Relaxed structures from a DFT study of interstitial O near the interface of amorphous Al2O3 on β-Ga2O3(-201)

They can include metastable forms and reference structures, such as a clean host or a free molecule. Learned potentials proposed many of the starting structures, and made any amorphous part.

A periodic cell (Al96Ga120O325), relaxed in HSE06:
541
Lattice="10.9108 10.5813 0 -10.2616 10.5813 0 0 0 25.3893" pbc="T T T"
Al 0.469 9.935 0.033
Al 0.789 20.522 0.027
Ga -4.62 8.689 0.116
Ga 5.968 8.685 0.113
Ga 3.672 6.66 0.22
Ga 3.997 17.239 0.224
Ga -0.714 2.255 0.351
Ga 1.686 4.238 0.438
Ga -2.427 10.73 0.426
Ga 8.155 10.729 0.419
Ga -0.387 12.835 0.361
Ga 2.009 14.819 0.447
O 3.373 4.856 0.816
O -5.142 6.944 0.771
O 5.444 6.944 0.769
O 3.696 15.437 0.823
O -2.981 9.08 1.024
O 7.606 9.078 1.021
O 0.984 2.67 1.071
O 0.401 5.518 1.067
O -5.823 9.955 1.102
O 4.762 9.956 1.102
O 1.309 13.251 1.082
O 0.724 16.099 1.074
O -2.194 6.133 1.162
O 9.916 11.049 1.172
O -0.669 11.051 1.179
O -6.377 12.493 1.234
O 4.205 12.491 1.24
O -4.056 14.599 1.156
O 6.525 14.599 1.161
O -1.871 16.715 1.169
O 2.608 7.694 1.29
O -0.1 8.495 1.317
O -8.742 10.427 1.315
O 1.844 10.427 1.322
O -3.612 12.018 1.258
O 6.971 12.016 1.258
O 2.932 18.273 1.292
O 0.223 19.074 1.316
O -1.782 3.385 1.408
O -1.449 13.968 1.418
Ga -4.142 5.887 2.013
Ga -3.816 16.47 2.013
Ga -5.927 14.343 2.079
Ga 4.658 14.342 2.086
Ga 1.034 7.192 2.249
Ga -1.901 8.029 2.183
Ga -7.375 9.278 2.16
Ga 3.212 9.278 2.163
Ga -8.194 12.182 2.226
Ga 2.394 12.184 2.236
Ga -1.579 18.607 2.182
Ga 1.359 17.772 2.252
Ga -5.199 11.375 2.414
Ga 5.384 11.375 2.417
Ga -1.22 4.949 2.476
Ga -2.997 13.482 2.479
Ga 7.584 13.481 2.478
Ga -0.892 15.529 2.486
Ga 0.251 10.111 2.631
Ga 0.573 20.687 2.625
O 2.751 3.215 3.145
O 4.927 5.315 3.111
O -3.477 7.365 3.139
O 7.106 7.366 3.138
O 5.253 15.897 3.116
O 3.077 13.796 3.158
O -0.701 6.716 3.259
O -6.954 10.968 3.29
O 3.631 10.969 3.298
O -4.764 13.107 3.329
O 5.819 13.106 3.332
O -0.376 17.295 3.265
O -2.93 4.637 3.357
O 2.067 6.03 3.424
O -6.303 8.186 3.413
O 4.281 8.186 3.414
O 1.474 8.834 3.415
O -1.34 9.455 3.446
O 9.243 9.452 3.442
O -2.604 15.218 3.364
O 2.393 16.61 3.429
O 1.801 19.413 3.409
O 0.61 1.08 3.467
O -4.135 10.256 3.503
O 6.446 10.253 3.503
O 0.938 11.663 3.484
O -0.075 3.927 3.557
O -1.943 12.348 3.602
O 8.637 12.344 3.591
O 0.254 14.509 3.573
Ga 3.776 6.496 3.953
Ga -4.605 8.537 4.008
Ga 5.979 8.535 4.013
Ga 4.102 17.079 3.956
Ga -0.591 2.264 4.137
Ga 1.646 4.358 4.055
Ga 1.976 14.94 4.073
Ga -2.476 10.685 4.158
Ga 8.106 10.682 4.15
Ga -0.262 12.848 4.159
Ga -0.84 6.879 5.132
Ga -7.08 11.097 5.15
Ga -0.513 17.45 5.139
Ga -3.038 4.762 5.206
Ga 3.506 11.099 5.158
Ga -4.891 13.223 5.189
Ga 5.69 13.223 5.193
Ga -2.711 15.342 5.216
Ga 1.695 19.528 5.25
Ga 1.368 8.954 5.255
O -1.332 5.203 5.715
O 0.841 7.276 5.736
O -7.528 9.425 5.737
O 3.056 9.428 5.743
O -5.376 11.533 5.698
O 5.207 11.534 5.708
O -3.197 13.655 5.749
O 7.387 13.657 5.74
O -1.006 15.777 5.729
O 1.169 17.851 5.734
O 1.482 4.486 5.917
O 3.661 6.602 5.858
O -4.726 8.7 5.89
O 5.856 8.701 5.892
O -8.226 12.29 5.935
O -6.041 14.416 5.94
O 4.543 14.414 5.949
O 1.816 15.063 5.936
O -3.861 16.536 5.949
O 3.99 17.18 5.862
O -0.738 2.382 5.981
O -4.182 5.952 5.954
O -1.98 8.048 5.954
O 0.198 10.163 5.998
O -2.58 10.833 5.997
O 7.994 10.825 5.988
O 2.377 12.289 5.974
O -0.4 12.968 6.007
O -1.663 18.615 5.959
O 0.512 20.735 5.971
Ga 2.65 3.249 6.944
Ga 4.842 5.379 6.943
Ga -6.498 8.345 6.934
Ga 4.087 8.348 6.932
Ga 5.168 15.96 6.946
Ga 0.48 1.129 6.964
Ga -0.318 4.14 6.976
Ga 1.888 6.231 6.951
Ga -3.54 7.484 6.956
Ga 7.043 7.473 6.967
Ga -1.364 9.586 6.994
Ga 9.216 9.578 6.981
Ga -4.343 10.476 6.965
Ga 6.243 10.472 6.967
Ga 0.817 11.715 6.999
Ga -2.169 12.605 7.023
Ga 8.414 12.602 7.004
Ga 2.995 13.83 6.975
Ga 0.011 14.719 7
Ga 2.213 16.807 6.958
O 2.511 7.782 7.947
O 2.835 18.362 7.94
O 0.882 2.895 7.963
O -1.877 3.572 7.997
O 3.086 5.024 7.971
O 0.333 5.658 7.992
O -5.318 7.125 7.975
O 5.264 7.129 7.967
O -3.137 9.224 7.985
O 7.442 9.216 7.989
O -5.891 9.891 7.953
O 4.7 9.889 7.966
O -0.963 11.365 8.022
O 9.614 11.35 7.988
O -3.74 12.025 7.987
O 6.852 12.022 7.988
O 1.235 13.485 7.998
O -1.548 14.148 8.026
O 3.421 15.606 7.989
O 0.657 16.243 7.994
O -6.582 12.749 8.143
O -2.508 6.418 8.214
O -0.324 8.519 8.224
O -8.748 10.632 8.185
O 1.86 10.64 8.219
O 4.037 12.766 8.208
O -4.373 14.9 8.21
O 6.207 14.896 8.21
O -2.197 16.977 8.239
O -0.008 19.092 8.209
Ga -7.054 11.077 8.733
Ga -4.914 13.224 8.729
Ga -3.023 4.76 8.803
Ga -0.818 6.845 8.793
Ga 1.372 8.96 8.779
Ga 3.557 11.082 8.763
Ga 5.718 13.222 8.783
Ga -0.502 17.422 8.793
Ga 1.686 19.535 8.76
Ga -2.699 15.318 8.856
Ga 0.736 3.034 9.821
Ga 2.936 5.143 9.842
Ga -5.416 7.251 9.844
Ga 5.154 7.265 9.829
Ga -3.231 9.343 9.847
Ga 9.492 11.475 9.844
Ga 7.339 9.335 9.854
Ga -1.07 11.509 9.885
Ga 1.129 13.623 9.859
Ga 3.311 15.731 9.861
O 2.431 3.459 10.341
O 0.272 1.348 10.376
O 4.639 5.593 10.373
O -3.723 7.672 10.416
O 6.848 7.658 10.42
O -1.553 9.816 10.41
O 9.024 9.793 10.401
O 0.643 11.937 10.396
O 2.827 14.048 10.405
O 5.002 16.164 10.428
O -0.402 4.235 10.62
O -6.581 8.43 10.621
O 3.994 8.433 10.624
O 1.251 9.09 10.637
O -4.423 10.53 10.579
O 6.184 10.547 10.609
O -7.194 11.188 10.582
O 3.453 11.211 10.621
O 8.345 12.68 10.621
O -5.085 13.289 10.559
O 5.622 13.34 10.647
O -0.015 14.838 10.628
O 1.569 19.663 10.616
O -3.125 4.887 10.669
O 1.811 6.333 10.681
O -0.927 6.995 10.659
O -2.21 12.712 10.703
O -2.79 15.42 10.741
O 2.165 16.922 10.667
O -0.593 17.571 10.654
Ga -1.939 3.644 11.645
Ga -5.978 9.982 11.625
Ga 4.636 9.974 11.623
Ga -8.936 10.851 11.596
Ga 1.672 10.87 11.641
Ga -3.837 12.057 11.556
Ga 6.803 12.088 11.635
Ga -6.785 12.976 11.597
Ga 0.229 5.763 11.673
Ga -2.702 6.64 11.719
Ga 2.437 7.877 11.671
Ga -0.51 8.754 11.679
Ga 3.883 12.988 11.651
Ga -1.491 14.25 11.709
Ga 6.031 15.114 11.708
Ga -4.689 15.152 11.678
Ga 0.607 16.367 11.693
Ga -2.385 17.187 11.726
Ga 2.779 18.46 11.661
Ga -0.192 19.307 11.652
O 3.958 4.007 12.545
O 0.102 10.309 12.625
O -8.328 12.39 12.589
O 2.369 12.378 12.645
O -3.95 13.665 12.647
O 0.424 20.863 12.606
O -4.266 6.074 12.704
O -2.073 8.19 12.665
O -7.734 9.605 12.659
O 2.87 9.617 12.669
O -5.647 11.684 12.661
O 5.083 11.747 12.708
O 7.259 13.882 12.732
O 4.466 14.541 12.656
O -3.986 16.636 12.684
O -1.755 18.751 12.651
O -0.9 2.574 12.826
O -1.481 5.428 12.768
O 0.669 7.562 12.798
O -4.904 8.921 12.838
O 5.671 8.904 12.84
O -2.754 11.037 12.806
O 7.839 11.017 12.831
O -0.399 13.132 12.796
O -1.073 16.059 12.779
O 1.021 18.141 12.778
O 1.219 4.696 12.882
O 1.656 15.273 12.861
O 3.437 6.86 12.966
O 3.798 17.441 12.952
Ga -1.068 11.526 13.344
Ga 9.533 11.474 13.343
O -2.742 13.973 13.285
Ga 0.796 2.992 13.374
Ga 7.356 9.346 13.414
Ga -3.226 9.381 13.417
Ga 1.238 13.586 13.409
Ga 2.892 5.172 13.455
Ga -5.418 7.285 13.467
Ga 5.142 7.267 13.474
Ga 3.322 15.745 13.457
Al -7.779 9.753 14.424
Al 2.798 9.752 14.437
Al -5.61 11.809 14.455
Al 5.035 11.786 14.509
Al 7.242 13.959 14.527
Al -1.418 5.492 14.582
Al 0.552 7.681 14.61
Al -1.04 16.154 14.6
Al 0.922 18.269 14.589
O -6.131 10.165 14.943
O 4.46 10.16 14.937
O -3.998 12.248 14.978
O 6.657 12.339 14.989
O -2.015 3.88 15.068
O 0.198 6.008 15.127
O -8.955 10.837 15.14
Al -3.13 13.843 15.101
O 0.592 16.617 15.129
O 0.74 2.907 15.205
O 2.152 8.27 15.168
O 1.649 10.859 15.16
O -1.17 11.599 15.181
O 9.423 11.563 15.181
O 1.191 13.517 15.241
O -1.435 14.568 15.204
O 6.027 15.104 15.216
O 2.515 18.845 15.16
O 2.9 5.055 15.265
O -2.554 6.666 15.31
O -5.227 7.369 15.316
O 5.356 7.373 15.316
O -3.3 9.464 15.275
O 7.275 9.5 15.255
O -6.729 12.906 15.349
O -4.503 15.06 15.329
O 3.264 15.642 15.264
O -2.22 17.282 15.33
O -0.614 8.783 15.439
O 3.924 12.895 15.369
O -0.256 19.359 15.395
Al -4.135 6.06 15.916
Al -3.8 16.668 15.938
Al -8.391 12.305 15.998
Al 2.281 12.297 15.991
Al -3.029 11.226 16.131
Al 7.655 11.262 16.113
Al -6.171 14.485 16.109
Al 4.438 14.492 16.115
Al -0.922 2.74 16.204
Al -5.022 9.05 16.17
Al 5.577 9.064 16.169
Al -0.128 10.415 16.199
Al 10.522 10.373 16.164
Al -0.434 13.42 16.208
Al -2.136 8.219 16.38
Al 8.479 8.313 16.43
Al 1.385 5.188 16.453
Al 1.774 15.787 16.461
O -2.513 13.082 16.777
Al 2.324 8.36 16.972
Al 2.677 18.921 16.959
O 0.119 1.386 17.12
O -4.62 10.677 17.085
O 5.973 10.721 17.054
O 8.319 12.848 17.055
O -0.074 4.185 17.18
O 8.731 10.213 17.238
O 0.395 12.009 17.154
O 0.37 14.785 17.234
O -3.813 8.074 17.344
O 6.766 8.1 17.342
O -6.627 9.048 17.264
O 3.947 9.072 17.257
O -1.887 10.368 17.288
O 2.673 4.211 17.434
O -3.636 5.255 17.393
O 1.505 6.821 17.351
O 3.07 14.81 17.433
O -3.34 15.889 17.449
O 1.876 17.395 17.373
O 1.028 9.516 17.453
O -7.65 11.624 17.543
O 1.376 20.058 17.454
O 2.937 11.644 17.558
O -1.274 7.194 17.709
O -5.168 14.101 17.722
O 5.468 14.094 17.688
O -0.921 17.793 17.71
Al -6.171 10.719 17.913
Al 4.428 10.732 17.915
Al -3.31 14.046 18.099
Al 7.328 13.979 18.087
Al -9.179 11.026 18.286
Al 1.397 11.058 18.288
Al -2.367 5.941 18.37
Al -2.012 16.545 18.369
Al 3.804 4.131 18.747
Al 0.33 7.418 18.701
Al 4.193 14.71 18.746
Al 0.682 18.019 18.705
Al 8.133 11.11 18.824
Al -0.35 4.107 18.909
Al -2.477 11.063 18.898
Al 0.006 14.709 18.935
O -1.75 14.829 18.926
O -2.101 4.253 18.973
Al -3.952 8.251 19.118
Al 6.646 8.269 19.116
O -3.574 12.5 19.133
O 6.977 12.492 19.174
O 0.124 5.748 19.561
O 2.117 7.923 19.626
O 0.448 16.349 19.579
O 4.169 5.574 19.679
O -3.097 6.792 19.732
O -5.653 8.346 19.716
O 4.94 8.343 19.713
O 7.562 9.629 19.712
O -5.869 11.034 19.658
O 4.705 11.03 19.664
O 4.526 16.156 19.686
O -2.748 17.392 19.731
O 2.441 18.497 19.651
O -3.035 9.594 19.752
O 0.471 2.878 19.861
O -0.271 8.585 19.931
O -1.125 11.254 19.945
O 9.478 11.266 19.897
O 0.799 13.459 19.88
O 0.059 19.177 19.932
O -9.085 10.768 19.956
O 1.487 10.773 19.955
O -6.773 13.524 20.013
O 3.826 13.528 20.008
Al -6.965 7.185 20.134
Al 3.617 7.191 20.126
Al 5.563 12.648 20.281
Al -5.018 12.656 20.253
Al 1.942 3.065 20.828
Al 1.249 9.118 20.839
Al -6.158 9.724 20.795
Al 4.431 9.718 20.793
Al 2.28 13.649 20.832
Al -0.055 1.278 20.909
Al -1.504 9.585 20.905
Al 9.073 9.606 20.873
Al 0.274 11.856 20.927
O -4.434 14.306 20.948
Al 1.571 19.702 20.851
O 6.145 14.301 20.981
Al 5.037 5.303 21.338
Al 0.329 5.813 21.312
Al 0.658 16.406 21.325
Al -2.591 6.489 21.407
Al 5.365 15.883 21.358
Al -2.262 17.079 21.406
O 1.669 4.655 21.674
O 1.998 15.241 21.679
O -1.342 5.229 21.842
O -6.483 6.869 21.816
O 4.102 6.868 21.807
O -7.657 9.44 21.768
O 2.929 9.432 21.761
O -1.016 15.813 21.844
O -1.921 8.017 21.938
O 0.036 10.231 21.938
O -1.599 18.611 21.931
O 0.351 20.826 21.924
O 1.567 1.827 21.963
O 0.915 7.309 22.005
O -4.818 12.059 21.951
O 5.741 12.054 21.976
O 1.904 12.408 21.968
O 1.237 17.901 22.02
O -4.17 6.244 22.088
O 6.416 6.241 22.073
O -5.035 9.327 22.086
O 5.555 9.321 22.082
O -1.091 2.208 22.244
O -2.425 10.524 22.349
O 8.155 10.539 22.329
O -0.758 12.785 22.257
Al -4.642 13.713 22.75
O 4.297 4.4 22.75
Al 5.492 7.649 22.823
Al -5.096 7.654 22.829
Al 6.495 10.648 22.752
Al -4.089 10.651 22.753
Al 5.936 13.712 22.768
O 4.618 14.988 22.774
Al -1.696 3.73 22.908
Al -1.365 14.313 22.911
Al 2.659 4.759 23.168
Al -0.986 11.222 23.232
Al 9.595 11.225 23.219
Al 2.979 15.342 23.179
O -3.393 3.695 23.5
O -3.065 14.274 23.489
Al -7.475 9.416 23.558
Al 3.11 9.413 23.554
Al 1.734 1.723 23.684
Al 0.986 7.369 23.734
Al -1.954 8.298 23.682
Al 2.063 12.303 23.691
Al 1.309 17.954 23.748
Al -1.628 18.878 23.676
O -3.663 7.975 23.991
O 6.924 7.968 23.986
O 2.062 3.412 24.148
O -7.207 11.119 24.102
O 3.38 11.114 24.105
O 2.21 6.135 24.212
O -0.713 7.043 24.246
O -6.311 8.171 24.189
O 4.276 8.168 24.184
O 2.38 13.993 24.157
O 2.531 16.718 24.222
O -0.392 17.624 24.25
O 1.536 8.949 24.265
O 1.86 19.536 24.267
O 0.238 1.028 24.363
O -0.838 4.149 24.414
O -1.159 9.725 24.416
O 9.424 9.727 24.405
O 0.567 11.607 24.37
O -4.987 12.995 24.395
O 5.598 12.994 24.41
O -0.515 14.733 24.42
O -4.392 10.501 24.502
O 6.197 10.496 24.503
O 8.585 12.249 24.682
O -1.998 12.251 24.687
Al -5.77 11.555 25.143
Al -3.444 13.454 25.146
Al 4.817 11.549 25.15
Al 7.144 13.454 25.153
Al -0.999 5.659 25.3
Al -0.677 16.242 25.307
